{"compound": "gaseous SCl⁻", "system": "singlet, anion of: sulfur monochloride", "method": "ωB97X-D3(BJ)", "sulfur–chlorine distance [Å]": 2.097}